Within r²SCAN, Zn₂Au₂Sc₃ (Cmmm, #65) is found to have a 3d-projected electron count per Sc site in the occupied bands of 2.0, a normalized first moment of the occupied Sc 3d projected density of states about E_F of -1.96 eV, a 5d-projected electron count per Au site in the occupied bands of 9.6, a normalized first moment of the occupied Au 5d projected density of states about E_F of -5.04 eV, a 3d-projected electron count per Zn site in the occupied bands of 9.9 and a normalized first moment of the occupied Zn 3d projected density of states about E_F of -7.59 eV.
Within r2SCAN+U+rVV10, Rb2AgVBr6 (C2/m) is found to have a 4p-projected electron count per Br site in the occupied bands of 5.5 and an occupied Br 4p band center relative to the valence band maximum of -2.33 eV.
BiCa (P6₃/mmc, #194) was studied in r2SCAN+rVV10, where its 6s-projected electron count per Bi site in the occupied bands equals 1.8, its normalized first moment of the occupied Bi 6s projected density of states about E_F equals -10.33 eV, its 6p-projected electron count per Bi site in the occupied bands equals 4.4 and its normalized first moment of the occupied Bi 6p projected density of states about E_F equals -1.73 eV.
Within r2SCAN+rVV10, PtBaAs₂ (Cm, #8) is found to have a 4p-projected electron count per As site in the occupied bands of 3.8 and a normalized first moment of the occupied As 4p projected density of states about E_F of -3.59 eV.
Y6PtSe4 (Cmcm) was studied in r²SCAN, where its 4d-projected electron count per Y site in the occupied bands equals 2.1, its normalized first moment of the occupied Y 4d projected density of states about E_F equals -2.98 eV, its 5d-projected electron count per Pt site in the occupied bands equals 8.9, its normalized first moment of the occupied Pt 5d projected density of states about E_F equals -3.45 eV, its 4p-projected electron count per Se site in the occupied bands equals 4.6 and its normalized first moment of the occupied Se 4p projected density of states about E_F equals -5.04 eV.
Within r2SCAN+rVV10, Pm₂CeRb₃Se₆ (C2/m, #12) is found to have a 4p-projected electron count per Se site in the occupied bands of 4.9 and an occupied Se 4p band center relative to the valence band maximum of -2.68 eV.
Within r2SCAN+rVV10, HNO3 (P21/c) is found to have a 2p-projected electron count per N site in the occupied bands of 1.9, an occupied N 2p band center relative to the valence band maximum of -7.43 eV, a 1s-projected electron count per H site in the occupied bands of 0.4, an occupied H 1s band center relative to the valence band maximum of -8.56 eV, a 2p-projected electron count per O site in the occupied bands of 4.4 and an occupied O 2p band center relative to the valence band maximum of -3.11 eV.
TiCoCuS₄ (Imma, #74) was studied in r²SCAN, where its 3d-projected electron count per Cu site in the occupied bands equals 9.6, its normalized first moment of the occupied Cu 3d projected density of states about E_F equals -2.60 eV, its 3d-projected electron count per Co site in the occupied bands equals 7.6, its normalized first moment of the occupied Co 3d projected density of states about E_F equals -2.16 eV, its 3d-projected electron count per Ti site in the occupied bands equals 2.6 and its normalized first moment of the occupied Ti 3d projected density of states about E_F equals -3.56 eV.
BiMgVO5 (P21/c) was studied in r²SCAN, where its 6s-projected electron count per Bi site in the occupied bands equals 1.7, its occupied Bi 6s band center relative to the valence band maximum equals -7.68 eV, its 6p-projected electron count per Bi site in the occupied bands equals 1.3, its occupied Bi 6p band center relative to the valence band maximum equals -3.15 eV, its 3d-projected electron count per V site in the occupied bands equals 2.9 and its occupied V 3d band center relative to the valence band maximum equals -3.24 eV.
Within r2SCAN+rVV10, C₁₇H₁₆Br₂N₂ (P2₁, #4) is found to have a 4p-projected electron count per Br site in the occupied bands of 5.0 and an occupied Br 4p band center relative to the valence band maximum of -2.84 eV.
wolframite-type MoNiO₄ was studied in r2SCAN+U, where its 3d-projected electron count per Ni site in the occupied bands equals 8.1, its occupied Ni 3d band center relative to the valence band maximum equals -2.48 eV, its 4d-projected electron count per Mo site in the occupied bands equals 3.3, its occupied Mo 4d band center relative to the valence band maximum equals -4.35 eV, its 2p-projected electron count per O site in the occupied bands equals 4.9 and its occupied O 2p band center relative to the valence band maximum equals -2.85 eV.
Within r2SCAN+rVV10, C₇H₁₅NO₄ (P2₁, #4) is found to have a 2p-projected electron count per N site in the occupied bands of 2.8 and an occupied N 2p band center relative to the valence band maximum of -5.97 eV.
Within r²SCAN, Cu2B2Se3S (C2) is found to have a 3d-projected electron count per Cu site in the occupied bands of 9.8, an occupied Cu 3d band center relative to the valence band maximum of -2.22 eV, a 2p-projected electron count per B site in the occupied bands of 2.3, a 4p-projected electron count per Se site in the occupied bands of 4.4, an occupied Se 4p band center relative to the valence band maximum of -4.46 eV and a 3p-projected electron count per S site in the occupied bands of 4.4.
Within r²SCAN, In₄Sr₃Ge₂ (C2/m, #12) is found to have a 4p-projected electron count per Ge site in the occupied bands of 3.4 and a normalized first moment of the occupied Ge 4p projected density of states about E_F of -2.37 eV.
Co6Ge2P (P-62m) was studied in r²SCAN, where its 3d-projected electron count per Co site in the occupied bands equals 7.9, its normalized first moment of the occupied Co 3d projected density of states about E_F equals -2.30 eV, its 4s-projected electron count per Ge site in the occupied bands equals 1.4, its normalized first moment of the occupied Ge 4s projected density of states about E_F equals -10.04 eV, its 4p-projected electron count per Ge site in the occupied bands equals 3.2 and its normalized first moment of the occupied Ge 4p projected density of states about E_F equals -4.50 eV.
PtRhLa (P-6m2, #187) was studied in r²SCAN, where its 5d-projected electron count per La site in the occupied bands equals 1.9, its normalized first moment of the occupied La 5d projected density of states about E_F equals -2.41 eV, its 4f-projected electron count per La site in the occupied bands equals 0.2, its normalized first moment of the occupied La 4f projected density of states about E_F equals -1.63 eV, its 4d-projected electron count per Rh site in the occupied bands equals 8.4 and its normalized first moment of the occupied Rh 4d projected density of states about E_F equals -1.86 eV.
RuIn₃K₃O₈ (R-3m, #166) was studied in r²SCAN, where its 3p-projected electron count per K site in the occupied bands equals 5.9, its occupied K 3p band center relative to the valence band maximum equals -13.82 eV, its 5s-projected electron count per In site in the occupied bands equals 0.6, its occupied In 5s band center relative to the valence band maximum equals -6.04 eV, its 5p-projected electron count per In site in the occupied bands equals 0.7 and its occupied In 5p band center relative to the valence band maximum equals -4.50 eV.
Within r²SCAN, Na2RhO2F (P-3m1) is found to have a 4d-projected electron count per Rh site in the occupied bands of 7.4, an occupied Rh 4d band center relative to the valence band maximum of -2.34 eV, a 2p-projected electron count per O site in the occupied bands of 5.0, an occupied O 2p band center relative to the valence band maximum of -4.34 eV, a 2p-projected electron count per F site in the occupied bands of 5.8 and an occupied F 2p band center relative to the valence band maximum of -4.92 eV.
FeSbTe (Pmn2₁, #31) was studied in r²SCAN, where its 3d-projected electron count per Fe site in the occupied bands equals 7.0, its normalized first moment of the occupied Fe 3d projected density of states about E_F equals -2.21 eV, its 5s-projected electron count per Sb site in the occupied bands equals 1.7, its normalized first moment of the occupied Sb 5s projected density of states about E_F equals -9.67 eV, its 5p-projected electron count per Sb site in the occupied bands equals 3.3 and its normalized first moment of the occupied Sb 5p projected density of states about E_F equals -3.52 eV.
Within r2SCAN+rVV10, C₁₅H₁₈FeLiN (P-1, #2) is found to have a 3d-projected electron count per Fe site in the occupied bands of 6.7, an occupied Fe 3d band center relative to the valence band maximum of -0.73 eV, a 2p-projected electron count per C site in the occupied bands of 2.9, an occupied C 2p band center relative to the valence band maximum of -5.52 eV, a 2p-projected electron count per N site in the occupied bands of 3.3 and an occupied N 2p band center relative to the valence band maximum of -4.95 eV.
Sn₄Cu₃PdCa₂ (P-4m2, #115) was studied in r²SCAN, where its 4d-projected electron count per Pd site in the occupied bands equals 9.4, its normalized first moment of the occupied Pd 4d projected density of states about E_F equals -3.35 eV, its 3d-projected electron count per Cu site in the occupied bands equals 9.8, its normalized first moment of the occupied Cu 3d projected density of states about E_F equals -3.33 eV, its 5s-projected electron count per Sn site in the occupied bands equals 1.6 and its normalized first moment of the occupied Sn 5s projected density of states about E_F equals -7.52 eV.
Within r²SCAN, Ni₄BaP₂ (R-3m, #166) is found to have a 5p-projected electron count per Ba site in the occupied bands of 6.0, a normalized first moment of the occupied Ba 5p projected density of states about E_F of -13.68 eV, a 3d-projected electron count per Ni site in the occupied bands of 8.9, a normalized first moment of the occupied Ni 3d projected density of states about E_F of -2.12 eV, a 3p-projected electron count per P site in the occupied bands of 4.1 and a normalized first moment of the occupied P 3p projected density of states about E_F of -4.57 eV.
Within r²SCAN, ThTe₂O₆ (P2₁/c, #14) is found to have a 5p-projected electron count per Te site in the occupied bands of 1.9, an occupied Te 5p band center relative to the valence band maximum of -3.85 eV, a 2p-projected electron count per O site in the occupied bands of 4.9 and an occupied O 2p band center relative to the valence band maximum of -2.23 eV.
Within r²SCAN, InZr₄N₂ (Cmcm, #63) is found to have a 2p-projected electron count per N site in the occupied bands of 4.1 and a normalized first moment of the occupied N 2p projected density of states about E_F of -4.87 eV.
Within r²SCAN, Hf6Rh5Zn (Immm) is found to have a 5d-projected electron count per Hf site in the occupied bands of 2.9, a normalized first moment of the occupied Hf 5d projected density of states about E_F of -2.98 eV, a 4d-projected electron count per Rh site in the occupied bands of 8.3, a normalized first moment of the occupied Rh 4d projected density of states about E_F of -3.32 eV, a 3d-projected electron count per Zn site in the occupied bands of 9.9 and a normalized first moment of the occupied Zn 3d projected density of states about E_F of -7.68 eV.
Within r²SCAN, Ta₂GeC (R3m, #160) is found to have a 5d-projected electron count per Ta site in the occupied bands of 4.0, a normalized first moment of the occupied Ta 5d projected density of states about E_F of -3.90 eV, a 4s-projected electron count per Ge site in the occupied bands of 1.3, a normalized first moment of the occupied Ge 4s projected density of states about E_F of -9.46 eV, a 4p-projected electron count per Ge site in the occupied bands of 2.9 and a normalized first moment of the occupied Ge 4p projected density of states about E_F of -3.71 eV.
trigonal Y₂O₂S was studied in r²SCAN, where its 4d-projected electron count per Y site in the occupied bands equals 1.4, its occupied Y 4d band center relative to the valence band maximum equals -2.88 eV, its 2p-projected electron count per O site in the occupied bands equals 4.9, its occupied O 2p band center relative to the valence band maximum equals -2.60 eV, its 3p-projected electron count per S site in the occupied bands equals 4.8 and its occupied S 3p band center relative to the valence band maximum equals -1.51 eV.
Within r²SCAN, RuHfGe₂ (Pbam, #55) is found to have a 5d-projected electron count per Hf site in the occupied bands of 3.1, a normalized first moment of the occupied Hf 5d projected density of states about E_F of -3.07 eV, a 4d-projected electron count per Ru site in the occupied bands of 7.5, a normalized first moment of the occupied Ru 4d projected density of states about E_F of -2.96 eV, a 4s-projected electron count per Ge site in the occupied bands of 1.3 and a normalized first moment of the occupied Ge 4s projected density of states about E_F of -9.53 eV.
Within r²SCAN, PdSrN (P4₂/mmc, #131) is found to have a 4d-projected electron count per Pd site in the occupied bands of 8.9, a normalized first moment of the occupied Pd 4d projected density of states about E_F of -3.37 eV, a 2p-projected electron count per N site in the occupied bands of 4.4 and a normalized first moment of the occupied N 2p projected density of states about E_F of -3.52 eV.
Within r²SCAN, MnNi5Ge (P4/mmm) is found to have a 4p-projected electron count per Ge site in the occupied bands of 3.2 and a normalized first moment of the occupied Ge 4p projected density of states about E_F of -4.10 eV.
Within r²SCAN, In₄Ag₂PdBa (R-3m, #166) is found to have a 5s-projected electron count per In site in the occupied bands of 1.3, a normalized first moment of the occupied In 5s projected density of states about E_F of -5.52 eV, a 5p-projected electron count per In site in the occupied bands of 2.3 and a normalized first moment of the occupied In 5p projected density of states about E_F of -2.90 eV.
Within r2SCAN+rVV10, CIF₃ (Cmce, #64) is found to have a 2p-projected electron count per C site in the occupied bands of 1.4, an occupied C 2p band center relative to the valence band maximum of -8.32 eV, a 5p-projected electron count per I site in the occupied bands of 4.9, an occupied I 5p band center relative to the valence band maximum of -1.11 eV, a 2p-projected electron count per F site in the occupied bands of 5.2 and an occupied F 2p band center relative to the valence band maximum of -6.01 eV.